[rev-vdW-DF2] reaction Ru(cyclo[C(CH2)CHCHCHCH])(MeCp)* → Ru(MeCp)* + cyclo[C(CH2)CHCHCHCH]* on Ru(0001) (remark: this method puts whole depositions too far uphill): ΔE_rxn (species adsorbed separately) = -0.88 eV
[PBEsol on HSE06 geometries] m-HfO2, (La(Hf) + H(i)) complex, charge +1, spin 1/2, about C1 symmetry, nucleus: Hf with 7 O at 2.00 to 2.32 Å, 2.1 Å from the atom with the most spin (remark: the isotropic part lacks core polarization): isotropic hyperfine coupling constant of ¹⁷⁷Hf = -15.2 MHz, ¹⁷⁷Hf anisotropic hyperfine parameter b (A∥ = a + 2b) = -1.06 MHz
[ωB97X-D3(BJ)] gaseous HfCl(OMe), name: chloro(methoxo)hafnium: Hirshfeld charge of the hafnium atom = 0.44 e, Hirshfeld charge of the chlorine atom = -0.26 e, charge on the MeO ligand from Hirshfeld population analysis = -0.18 e
[ωB97X-D3(BJ)] gas-phase TS for protolytic formation of Rh(NH2NH)F5 from RhF6 and N2H4 with release of HF, quartet path: absolute value of the imaginary frequency = 204 cm⁻¹, sum of Hirshfeld atomic charges Σq over the fragment from reactant 1 = -0.42 e, sum of atomic spin populations over the first reactant = 2.11
[ωB97M(2) with measured sublimation enthalpies and rev-vdW-DF2's formation energy of the solid] reaction 11/2 AlH3(N(CH3)3)(g) + TaCl5(g) → Al3Ta(s) + 5/2 AlHCl2(g) + 11/2 N(CH3)3(g) + 7 H2(g) (remark: the same calculation in ωB97M-V missed its lab check): ΔH_rxn(298 K) = -1.08 eV
[r2SCAN+rVV10] wurtzite-type GaN with scandium on 25% of the cation sites, filling adjoining basal planes sequentially, σ = 0, Ga36Sc12N48 supercell (remark: this method missed its lab check): ion-clamped dielectric constant perpendicular to c = 5.80, ε∞ parallel to c = 5.73
[a collision-limit estimate on ωB97M(2)//PBE0-D3(BJ)] gas-phase reaction IrCp(CO)(PMe3) → IrCp(PMe3) + CO (remark: not checked against measurements): log10 of the upper-bound first-order rate constant (s⁻¹) in the high-pressure limit at 200 °C = -16.2, log10 of the upper-bound first-order rate constant (s⁻¹) in the high-pressure limit at 300 °C = -10.1, log10 of the upper-bound first-order rate constant (s⁻¹) in the high-pressure limit at 400 °C = -5.9
[rev-vdW-DF2] Ti in place of one Si atom 3.2 Å below the Si-terminated Mo3Si(110) surface: vertical offset of Ti above the highest atoms of the clean substrate = -3.18 angstrom, distance of Ti from the ideal lattice position = 0.06 angstrom, shortest Ti–Mo distance = 2.67 angstrom, AIM atomic charge q_Ti = 1.06 e, maximum host-atom displacement = 0.10 angstrom
[ωB97X-D3(BJ) (ωB97X-V for some structures)] encounter complex for gas-phase conversion of MoF5 and Al(CH3)2Cl into MoClF4 and Al(CH3)2F by ligand exchange, S = 1/2: entropy relative to the separated reactants at 298 K and 1 bar = -185.4 J/(mol K)
[rev-vdW-DF2//r2SCAN+rVV10] H-covered Ge(001)-2×1, strained by +1.5% in its plane, reaction H* + H* → H2(g) (recombinative desorption; both atoms leave one Ge atom) with both atoms from the first of two neighbouring top atoms that aren't dimerised (GeH-H and GeH-H), 2.64 nm² surface cell (remark: not checked against measurements): reaction energy to the separated products = 0.59 eV, ΔE_rxn (adsorbed products, before desorption) = 0.71 eV
[HSE06] interstitial O in amorphous In-Ga-Zn oxide (In:Ga:Zn = 2:1:1), at a site where it rests at charge 0 as a peroxide ion, with O bonded to In at 2.25 Å, In at 2.34 Å, and O bonded to In at 2.23 Å, In at 2.29 Å, In at 2.30 Å (remark: a learned potential made the glass; not checked against measurements, and a related check on crystals missed; one site in one model): (2-/0) transition level above the valence band = 1.42 eV
[r2SCAN+rVV10] bare wurtzite ZnO(10-10), reaction Hf(NMe2)4 → Hf(NMe2)3* + NMe2* (dissociative adsorption), 1.34 nm² cell (remark: crowded by its periodic images; the saddle covers only a later part of the step): TS distance between the Hf and O atoms that become bonded = 2.13 angstrom, TS distance between the N and Zn atoms that become bonded = 1.92 angstrom, TS bond length of the Hf–N bond that is cleaved = 2.95 angstrom, lower bound on the TS imaginary frequency = 31 cm⁻¹
[PBE0-D3(BJ)] gas-phase reaction TiMe(NMe2)3 → TiMe(NMe2)2 + NMe2: Ti-N bond length to the leaving ligand in the reactant = 1.887 angstrom, total Wiberg-Mayer bond order to the leaving ligand = 1.01, relaxed force constant (1/compliance constant) of the scissile bond = 318 N/m, Q_Bader(L), L = leaving ligand, reactant geometry = -0.50 e, ΔE_elec for dissociation into unrelaxed fragments = 365 kJ/mol
[r²SCAN] V_O defect in a TiN(111)–orthorhombic Hf0.5Zr0.5O2–TiN(111) capacitor with 5.6×10¹⁴ cm⁻² of excess oxygen, at interface 1, 1.5 Å away from the last atomic plane of the electrode, bonded to 2×Hf and 3×Ti, 6.3×10¹³ cm⁻² (remark: one site in one model; the defect moves or rebonds away from this site; the oxide holds a little charge at the Fermi level; only its sign was checked against measurements): electron barrier shift (positive for an increase in effective work function) = 0.12 eV
[r2SCAN+rVV10] (0001) surface of β-Si3N4 bearing 6.0 NH2 and 6.0 NH per square nanometer, loss peak (mostly the scissor of NH2 bonded to Si) in the infrared difference spectrum (after less before, reacting groups only, field normal to the surface, 20 cm-1 line width) of the step N-H* + SiMe2(NMe2)2 → N-SiMe2(NMe2)* + HNMe2, cell area 1.5 nm² (remark: not checked against measurements; the product may have lower forms): lost infrared intensity, normalised to one cell and quoted for a single line of matching height = 56 km/mol
[r²SCAN] (001) interface with fcc Rh below and fcc Ir above, from bottom to top, strain no more than 0.6%, close-packed rows aligned (remark: this method missed its lab check; an idealized interface): Rh/Ir work of adhesion, Rh lower and Ir upper = 5.90 J m⁻²
[LAK with a full core hole on r2SCAN geometries] a-In–Ga–Zn–O with cation ratio In:Ga:Zn = 5:1:3, O atom (neighbours Ga at 1.84 Å (which has 4 O), In at 2.09 Å (5 O), In at 2.14 Å (6 O)), sample 2, generated by quenching, no defect introduced, smeared by 1 eV, energy axis anchored to the peak position measured for ZnO (remark: not checked against measurements; a learned potential made the glass): O K-edge absorption cross section at the 1st of 3 peaks = 1.16 Mb, O K-edge XAS intensity at the top of peak 2 of 3 (as a cross section) = 0.92 Mb, σ_peak (O K-edge XAS, peak 3 of 3) = 0.61 Mb
[HSE06-D3//r2SCAN+rVV10] acetylacetone (enol) adsorbed on hydroxylated α-Al2O3(0001), with 15.3 bridging OH per nm², intact molecule, surface coverage 0.73 nm^-2 (remark: not checked against measurements): E_slab+ads − E_slab − E_ads,free = -0.87 eV
[vdW-DF2] H2O adsorbed on bare β-Mo2N(001), coverage 0.69 per nm², intact (remark: the surface is metastable, as it has a lower form): shortest O_ads–Mo_surf bond distance = 2.35 angstrom
[RPBE] C in Fd-3m, no. 227, periodically ordered alloy containing 1 N_C per 16 C lattice sites, R3m C15N cell, zero net charge, (111)[11-2] shear deformation with all other strains free to relax (remark: not checked against measurements; may be of another magnetic state; the pure host may fail in another way; the cell distorts with no load, and only one orientation of that was followed; earlier instabilities weren't tested): Δτ_ideal/τ_ideal(pure host) = -67.0 %
[rev-vdW-DF2//PBE0-D3(BJ)] the gas-phase reaction AlH2Br → AlBr + H2 (remark: not checked against measurements): 298 K enthalpy of reaction = 51.0 kJ/mol
[transition-state theory with Eckart tunneling on ωB97M-V//ωB97X-D3(BJ)] gas-phase reaction MoF6 + HCl → MoClF5 + HF (remark: this method missed its lab check on rates; part of the path wasn't followed, so the barrier may be higher): base-10 logarithm of the limiting high-pressure rate constant k∞ in cm³ molecule⁻¹ s⁻¹ at 100 °C = -26.2, base-10 logarithm of the limiting high-pressure rate constant k∞ in cm³ molecule⁻¹ s⁻¹ at 200 °C = -23.4, base-10 logarithm of the limiting high-pressure rate constant k∞ in cm³ molecule⁻¹ s⁻¹ at 300 °C = -21.5, base-10 logarithm of the limiting high-pressure rate constant k∞ in cm³ molecule⁻¹ s⁻¹ at 400 °C = -20.1
[r²SCAN] In-Zn-O in the amorphous phase (In:Zn at. ratio 2:1), Zn atom (bonded to 4 O; to 5 O without the defect; 2.76 Å from the defect) at interstitial H (charge +1; as a hydroxyl; nearest metals In at 2.6 Å, In at 2.6 Å, Zn at 2.7 Å, Zn at 2.8 Å and Zn at 3.0 Å) (remark: not checked against measurements; a learned potential made the glass; includes a lasting rearrangement of the glass; without the cell's charged background, about 0.2 eV higher per unit of positive charge; with the core hole its sign may differ): Zn 1s XPS binding energy shift (initial-state approximation) referenced to the mean of all Zn sites in the defect-free film = -0.13 eV, defect-induced initial-state shift in the Zn 1s binding energy of the same atom = 0.06 eV
[HSE06] RhSi in Pnma, no. 62, structure optimized with r2SCAN, axes chosen so that c > a > b: Sharvin conductance per unit area through the (111) plane = 0.271 ×10¹⁵ S/m²
[DD-PBE0 on HSE06 geometries] cubic In2O3, Ru(In) defect, charge +2, spin 3/2, on the In site with 6 O at a mean 2.18 Å, about S6 symmetry, nucleus: In with 6 O at 2.17 to 2.23 Å, 5.08 Å from the atom with the most spin, mean of 6 alike (remark: the isotropic part lacks core polarization): Fermi contact hyperfine parameter a of ¹¹⁵In = -1.62 MHz, anisotropic ¹¹⁵In hyperfine interaction constant b (A∥ = a + 2b) = 0.10 MHz
[r2SCAN-D4//ωB97X-D3(BJ)] gas-phase ion-pair formation e⁻ + MoCp(CO)2(NO) → MoCp(CO)(NO)⁻ + CO⁺ + e⁻ (remark: not checked against measurements): 0 K thermochemical limit for the reaction = 14.71 eV
[binary-encounter-Bethe (BEB) theory on Hartree-Fock orbitals with an ωB97M-V threshold] gaseous YMeCl2, name: dichloro(methyl)yttrium (remark: not checked against measurements; Hartree-Fock's electronic state may differ from DFT's): k_ion (Maxwellian electrons, kBT = 2 eV) = 3.3e-16 m³/s, k_ion (Maxwellian electrons, kBT = 3 eV) = 2.9e-15 m³/s, k_ion (Maxwellian electrons, kBT = 5 eV) = 1.9e-14 m³/s, k_ion (Maxwellian electrons, kBT = 10 eV) = 1e-13 m³/s
[LAK on r2SCAN geometries] amorphous InGaZnO4, O atom (bonded to 1 In, 2 Ga and 1 Zn; 2.70 Å from the defect) at interstitial H (charge -1; as H on metal; nearest metals Ga at 1.6 Å, In at 2.5 Å, In at 2.8 Å, In at 3.1 Å and Ga at 3.2 Å) (remark: such values missed their lab check; a learned potential made the glass; usually not the lowest form at this charge; the sign means little, as η is near 1): NQCC C_Q for ¹⁷O = -1.76 MHz
[transition-state theory on rev-vdW-DF2//r2SCAN+rVV10] clean TiN (100) facet, reaction MoO2Cl2 → MoO2Cl* + Cl* at a full inhibitor layer of butylphosphonic acid (bound by BuPO3H2 → PC4H10O3* + ½ H2; 5.6 per nm²), less one molecule per cell,, cell footprint 1.78 nm², gas pressure set to 10 Pa (remark: not checked against measurements; the adsorbed precursor is ionized, so this holds only at about one per cell; with estimated vibrations): log10[k(400 °C)/s⁻¹] for the adsorbed precursor state reacting = 1.8
[r2SCAN-D4//ωB97X-D3(BJ)] gas-phase dissociation WF6(NHMe2) → WF5(NHMe2) + F (remark: not checked against measurements): BDE(0 K) = 4.35 eV
[PBEsol on HSE06 geometries] Si, Cr(Si) defect, charge -1, spin 3/2, about C3v symmetry, nucleus: Si with 4 Si at 2.32 to 2.36 Å, 3.8 Å from the atom with the most spin, mean of 3 alike (remark: the isotropic part lacks core polarization): A_iso(²⁹Si) = -5.01 MHz, anisotropic ²⁹Si hyperfine constant b (A∥ = a + 2b) = 0.05 MHz
[r²SCAN] self-trapped hole center in the peroxide configuration (q = +2) in amorphous In-Ga-Zn oxide (2:3:1 cation ratio), on atoms up to a few Å from a valence-band-edge O atom initially bound to Zn at 1.90 and 1.92 Å and to In at 2.07 Å, Fermi energy at the conduction band edge, with respect to the perfect film (remark: a learned potential made the glass; not checked against measurements, and a related check on crystals missed; one site in one model; the holes would rather be in the valence band): E_f (q = +2) = 2.85 eV